Calculated properties

When monoclinic Sc2GaB2 (C2/m) is calculated with r2SCAN meta-GGA, the calculated density is 4.28 g/cm³, the formation energy with respect to competing phases is 68 meV per atom, the cohesive energy (E_coh) is 5.40 eV atom⁻¹ and the density of states at the Fermi level is 0.45 per eV per atom.